Calculated properties

| Formula | Symmetry | System | Theory | Remark | Energy of substitution [eV] |
|---|---|---|---|---|---|
| P2Se | P2_1/m, monoclinic | Sb on the Se site, 1 in 8 | HSE06+D3(BJ) | doubtful: it includes the strain energy of another functional's geometry | 1.0 |